DFT results

According to r²SCAN, PdAg<sub>8</sub> in I4/mmm, tetragonal has a mean Bader effective charge Q<sub>B</sub> of Pd of -0.23 e and a mean Bader effective charge Q<sub>B</sub> of Ag of 0.03 e.